gas-phase dissociative electron attachment e⁻ + TaCl4(NHMe) → TaCl4 + NHMe⁻
functional: PBE0-D3(BJ)//ωB97X-D3(BJ)
remark: not checked against measurements
E<sub>th</sub> (thermochemical, 0 K): 3.10 eV

the gas-phase dissociative ionization e⁻ + CH3CHF → CHF + CH3⁺ + 2 e⁻, parent molecule: 1-fluoroethyl radical
functional: PBE0-D3(BJ)//ωB97X-D3(BJ)
remark: not checked against measurements
E<sub>th</sub> (thermochemical, 0 K): 14.05 eV

F-loss channel forming TiF<sub>2</sub>(OH)⁻ in DEA to gaseous TiF<sub>3</sub>(OH)
functional: CCSD(T)//ωB97X-D3(BJ)
remark: not checked against measurements; spin-contaminated
E<sub>th</sub> (thermochemical, 0 K): 5.13 eV

the gas-phase dissociative ionization e⁻ + SeOCl → SeCl⁺ + O + 2 e⁻
functional: ωB97M-V//ωB97X-D3(BJ)
remark: not checked against measurements
E<sub>th</sub> (thermochemical, 0 K): 13.17 eV

gas-phase dissociative electron attachment e⁻ + SnMe3(vinyl) → SnMe3 + C2H3⁻
functional: r2SCAN-D4//ωB97X-D3(BJ)
remark: not checked against measurements
E<sub>th</sub> (thermochemical, 0 K): 2.55 eV

gas-phase dissociative electron attachment e⁻ + Ru(NMe2)2 → Ru(NMe2) + NMe2⁻
functional: r2SCAN-D4//ωB97X-D3(BJ)
remark: not checked against measurements
E<sub>th</sub> (thermochemical, 0 K): 2.52 eV

the gas-phase ion-pair formation e⁻ + RhI4 → RhI3⁺ (rearranged) + I⁻ + e⁻
functional: CCSD(T)//ωB97X-D3(BJ)
remark: not checked against measurements; a ground state's spin is unsure
E<sub>th</sub> (thermochemical, 0 K): 7.19 eV

gas-phase dissociative electron attachment e⁻ + SiMe3(iBu) → SiMe2(iBu)⁻ + CH3
functional: PBE0-D3(BJ)//ωB97X-D3(BJ)
remark: not checked against measurements
E<sub>th</sub> (thermochemical, 0 K): 2.94 eV

the gas-phase dissociative electron attachment e⁻ + Hf(OMe)4(NCMe) → Hf(OMe)4⁻ + MeCN, NCMe: acetonitrile
functional: ωB97M-V//ωB97X-D3(BJ)
remark: not checked against measurements
E<sub>th</sub> (thermochemical, 0 K): 1.08 eV

the gas-phase dissociative electron attachment e⁻ + BH(OMe)2 → B(OMe)2 + H⁻
functional: PBE0-D3(BJ)//ωB97X-D3(BJ)
remark: not checked against measurements
E<sub>th</sub> (thermochemical, 0 K): 3.77 eV

gas-phase dissociative attachment (e + S(NH<sub>2</sub>)<sub>2</sub> → NH<sub>2</sub> + H<sub>2</sub>NS⁻)
functional: PBE0-D3(BJ)//ωB97X-D3(BJ)
remark: not checked against measurements
E<sub>th</sub> (thermochemical, 0 K): 1.55 eV

the gas-phase dissociative electron attachment e⁻ + LiCp → Li + Cp⁻
functional: r2SCAN-D4//ωB97X-D3(BJ)
remark: not checked against measurements
E<sub>th</sub> (thermochemical, 0 K): 1.78 eV

the gas-phase dissociative ionization e⁻ + NbF5(NH3) → NbF4(NH3) + F⁺ + 2 e⁻
functional: PBE0-D3(BJ)//ωB97X-D3(BJ)
remark: not checked against measurements
E<sub>th</sub> (thermochemical, 0 K): 22.75 eV

H-loss channel forming CClI<sub>2</sub>⁻ in DEA to gaseous CHClI<sub>2</sub>
functional: ωB97M-V//ωB97X-D3(BJ)
remark: not checked against measurements
E<sub>th</sub> (thermochemical, 0 K): 1.63 eV

gas-phase ion-pair formation e⁻ + AlMe(Me-amd) → AlMe⁺ + Me-amd⁻ + e⁻, Me-amd: N,N'-dimethylacetamidinato
functional: B2GP-PLYP-D3(BJ)//ωB97X-D3(BJ)
remark: not checked against measurements
E<sub>th</sub> (thermochemical, 0 K): 9.41 eV

gas-phase dissociative ionization e⁻ + ZnEt(NHMe) → Zn(NHMe)⁺ + C2H5 + 2 e⁻
functional: ωB97M-V//ωB97X-D3(BJ)
remark: not checked against measurements; a ground state's spin is unsure
E<sub>th</sub> (thermochemical, 0 K): 10.71 eV

polar dissociation of an isolated Ru(C<sub>2</sub>H<sub>4</sub>)(CO)<sub>4</sub> molecule to Ru(C<sub>2</sub>H<sub>4</sub>)(CO)<sub>3</sub>⁻ and CO⁺ by electron impact
functional: ωB97M-V//ωB97X-D3(BJ)
remark: not checked against measurements
E<sub>th</sub> (thermochemical, 0 K): 14.09 eV

the gas-phase dissociative ionization e⁻ + W(CO)2(NH3) → W(CO)(NH3)⁺ + CO + 2 e⁻
functional: CCSD(T)//ωB97X-D3(BJ)
remark: not checked against measurements; a large triples correction
E<sub>th</sub> (thermochemical, 0 K): 7.91 eV

the gas-phase ion-pair formation e⁻ + Hf(NEt2)3 → Hf(NEt2)2⁺ (rearranged) + NEt2⁻ + e⁻
functional: ωB97M-V//ωB97X-D3(BJ)
remark: not checked against measurements
E<sub>th</sub> (thermochemical, 0 K): 8.38 eV

gas-phase dissociative electron attachment e⁻ + InMe(O2CH) → In(O2CH)⁻ + CH3
functional: B2GP-PLYP-D3(BJ)//ωB97X-D3(BJ)
remark: not checked against measurements
E<sub>th</sub> (thermochemical, 0 K): 0.33 eV

reaction NbO(OH)(g) + e⁻ → Nb(OH)(g) + O⁻(g)
functional: B2GP-PLYP-D3(BJ)//ωB97X-D3(BJ)
remark: not checked against measurements
E<sub>th</sub> (thermochemical, 0 K): 6.33 eV

gas-phase dissociative ionization e⁻ + 1,4-C6H4(NH2)2 → C6H6N (SMILES Nc1cc[c]cc1) + NH2⁺ + 2 e⁻, parent molecule: 1,4-diaminobenzene
functional: CCSD(T)//ωB97X-D3(BJ)
E<sub>th</sub> (thermochemical, 0 K): 15.49 eV

F-loss channel forming WO⁻ in DEA to gaseous WOF
functional: PBE0-D3(BJ)//ωB97X-D3(BJ)
remark: not checked against measurements
E<sub>th</sub> (thermochemical, 0 K): 4.93 eV

the gas-phase dissociative electron attachment e⁻ + SiCl2(NH3) → SiCl2⁻ + NH3
functional: CCSD(T)//ωB97X-D3(BJ)
remark: not checked against measurements
E<sub>th</sub> (thermochemical, 0 K): -0.33 eV

gas-phase dissociative ionization e⁻ + GeHMe2Cl → GeHMeCl⁺ + CH3 + 2 e⁻
functional: PBE0-D3(BJ)//ωB97X-D3(BJ)
remark: not checked against measurements
E<sub>th</sub> (thermochemical, 0 K): 10.73 eV

gas-phase ion-pair formation e⁻ + Zr(MeCp)2Me(OMe) → Zr(MeCp)Me(OMe)⁺ + MeCp⁻ + e⁻
functional: r2SCAN-D4//ωB97X-D3(BJ)
remark: not checked against measurements
E<sub>th</sub> (thermochemical, 0 K): 7.91 eV

the gas-phase dissociative ionization e⁻ + Ag(CO) → Ag + CO⁺ + 2 e⁻
functional: B2GP-PLYP-D3(BJ)//ωB97X-D3(BJ)
remark: not checked against measurements
E<sub>th</sub> (thermochemical, 0 K): 14.09 eV

OCH<sub>2</sub>CF<sub>3</sub>⁺ (rearranged) + H + 2e⁻ channel in the electron ionization of gas-phase CF<sub>3</sub>CH<sub>2</sub>OH, parent molecule: 2,2,2-trifluoroethanol
functional: CCSD(T)//ωB97X-D3(BJ)
E<sub>th</sub> (thermochemical, 0 K): 12.34 eV

gas-phase dissociative electron attachment e⁻ + SnMe3(O2CH) → SnMe3 + O2CH⁻
functional: PBE0-D3(BJ)//ωB97X-D3(BJ)
remark: not checked against measurements
E<sub>th</sub> (thermochemical, 0 K): 0.74 eV

EI fragmentation W(CO)<sub>2</sub> + e⁻ → [CO]⁺ + W(CO) + 2e⁻ (gas phase)
functional: CCSD(T)//ωB97X-D3(BJ)
remark: not checked against measurements; a ground state's spin is unsure
E<sub>th</sub> (thermochemical, 0 K): 16.09 eV

the gas-phase dissociative ionization e⁻ + WClBr4 → WBr4⁺ + Cl + 2 e⁻
functional: B2GP-PLYP-D3(BJ)//ωB97X-D3(BJ)
remark: not checked against measurements
E<sub>th</sub> (thermochemical, 0 K): 10.41 eV

gas-phase dissociative electron attachment e⁻ + Si(NH2)(OMe)3 → Si(NH2)(OMe)2 + OCH3⁻
functional: B2GP-PLYP-D3(BJ)//ωB97X-D3(BJ)
remark: not checked against measurements
E<sub>th</sub> (thermochemical, 0 K): 3.77 eV